[PBEsol ΔSCF on r²SCAN+rVV10 geometries] pristine monoclinic HfO₂(001), Si atom (in Cl3Si; bonded to 3 Cl, and to O of the surface) of reacted SiCl4 (split into Cl3Si (on Hf and O) and Cl (on Hf)), 0.95 nm⁻² coverage (remark: not checked against measurements; the surface is metastable, as it has a lower form; includes a rearrangement of the slab; other products may be lower): core-level Si 2p3/2 binding-energy shift (relative to Si bonded to 4 Cl in gaseous SiCl4) = -1.08 eV
[r²SCAN ΔSCF on r²SCAN+rVV10 geometries] α-cristobalite SiO₂ (101) with silanol number α_OH = 4.9 nm⁻² (single silanols), Si atom (in H5O3Si2; bonded to H, O and Si, and to O of the surface) of the adsorbed product of the step O-SiH2(SiH3)* + O3 → O-SiH(SiH3)(OOOH)* (earlier: Si3H8 binds at O-H and loses SiH3 as SiH4), 0.61 nm⁻² coverage (remark: not checked against measurements; the product may have lower forms): core-level Si 2p3/2 binding-energy shift (relative to Si bonded to 2 H and 2 Si in gaseous Si3H8) = 1.15 eV, initial-state part of the Si 2p3/2 shift (relative to Si bonded to 2 H and 2 Si in gaseous Si3H8) = 1.35 eV, final-state (screening) part of the Si 2p3/2 shift (relative to Si bonded to 2 H and 2 Si in gaseous Si3H8) = -0.20 eV
[HSE06 ΔSCF on r²SCAN+rVV10 geometries] a-InGaZnO₄ functionalized with OH at 6.9 groups/nm², Si atom (in Cl2Si; bonded to 2 Cl, and to 2 O of the surface) of the adsorbed product of the step O-H* + O-SiCl3* → (O)2SiCl2* + HCl (earlier: SiCl4 binds at O-H and loses Cl as HCl), 0.86 nm⁻² coverage (remark: not checked against measurements; one small patch, and a learned potential made the glass; the surface is metastable, as it has a lower form; the product may have lower forms): core-level Si 2p3/2 binding-energy shift (relative to Si bonded to 4 Cl in gaseous SiCl4) = -2.73 eV
[HSE06 ΔSCF on r²SCAN+rVV10 geometries] fluorinated wurtzite ZnO(10-10), with 11.9 F per nm², Si atom (bonded to 3 C and Cl) of intact adsorbed SiMe3Cl, coverage 0.75 per nm² (remark: not checked against measurements; the surface is metastable, as it has a lower form; at best metastable, as a reacted form is lower; a bond of the surface opens): core-level Si 2p3/2 binding-energy shift (relative to Si bonded to 3 C and Cl in gaseous SiMe3Cl) = 1.02 eV
[PBEsol ΔSCF on r²SCAN+rVV10 geometries] hydroxylated (0001) surface of α-Al₂O₃ with a bridging OH density of 15.3 nm⁻², Si atom (in a molecule with no bond to the surface; bonded to 2 H and 2 N) of intact adsorbed SiH2(NHtBu)2, 0.73 nm⁻² coverage (remark: not checked against measurements): core-level Si 2p3/2 binding-energy shift (relative to Si bonded to 2 H and 2 N in gaseous SiH2(NHtBu)2) = -0.76 eV
[PBEsol ΔSCF on r²SCAN+rVV10 geometries] adsorbate-free W (110) facet, Si atom (in C8H21N2Si; bonded to 2 H and 2 N, and to 2 W of the surface) of reacted SiH2(NEt2)2 (split into C8H21N2Si (on W) and H (on W)), 0.67 nm⁻² coverage (remark: not checked against measurements; other products may be lower): core-level Si 2p3/2 binding-energy shift (relative to Si bonded to 2 H and 2 N in gaseous SiH2(NEt2)2, after adding the adsorbate-free surface's work function) = -0.49 eV
[r²SCAN ΔSCF on r²SCAN+rVV10 geometries] Ir(111), with a quarter layer of O in fcc hollows (2×2), Si atom (bonded to O and 3 C) of intact adsorbed SiMe3(OH), coverage 0.98 per nm² (remark: not checked against measurements): core-level Si 2p3/2 binding-energy shift (relative to Si bonded to O and 3 C in gaseous SiMe3(OH), after adding the adsorbate-free surface's work function) = 0.03 eV, initial-state part of the Si 2p3/2 shift (relative to Si bonded to O and 3 C in gaseous SiMe3(OH), after adding the adsorbate-free surface's work function) = 1.60 eV, final-state (screening) part of the Si 2p3/2 shift (relative to Si bonded to O and 3 C in gaseous SiMe3(OH), after adding the adsorbate-free surface's work function) = -1.57 eV
[RPBE ΔSCF on r²SCAN+rVV10 geometries] pristine TiN (100) facet, Si atom (in Cl3Si; bonded to 3 Cl, and to Ti of the surface) of the adsorbed product of the step SiCl3* → SiCl2* + Cl* (earlier: Si2Cl6 dissociates at its bond to SiCl3; SiCl3 = trichlorosilyl), 0.86 nm⁻² coverage (remark: not checked against measurements; the program warned about the relaxation's electronic state; the product may have lower forms): core-level Si 2p3/2 binding-energy shift (relative to Si bonded to 3 Cl and Si in gaseous Si2Cl6, after adding the adsorbate-free surface's work function) = -4.56 eV